alpha-quartz GeO2 [P3121], P on O's site, with the pure elements as reservoirs / rev-vdW-DF2 with HSE06 band edges (remark: not checked against measurements) / formation energy with Fermi level in mid gap: 3.62 eV / most stable charge with Fermi level in mid gap: 1 e
HfZrO4 [P-1], Ge on Zr's site, an ordered alloy, with the pure elements as reservoirs / rev-vdW-DF2 with HSE06 band edges (remark: not checked against measurements) / formation energy with Fermi level in mid gap: 6.75 eV / most stable charge with Fermi level in mid gap: 0.00 e
HfO2 [Pca2_1, orthorhombic], substitutional bromine impurity at the oxygen site, Wyckoff 4a site with 3 Hf + 1 O neighbours, mean distance 2.21 Å, chemical potentials set to the elemental phases / r2SCAN with HSE06 band edges (remark: not converged with the cell's size; not checked against measurements) / formation energy with Fermi level in mid gap: 6.30 eV / most stable charge with Fermi level in mid gap: 1 e
CuAu-ordered GaAlAs2 [P-4m2], interstitial C, an ordered alloy, with the pure elements as reservoirs / DFT-HSE06 (remark: a lower state may be missing; not checked against measurements) / formation energy with Fermi level in mid gap: 4.61 eV / most stable charge with Fermi level in mid gap: 0.00 e / formation energy with Fermi level at valence band top (charge +1): 4.18 eV / formation energy with Fermi level at valence band top (charge 0): 4.61 eV / formation energy with Fermi level at valence band top (charge -1): 5.84 eV / formation energy with Fermi level at valence band top (charge -2): 7.29 eV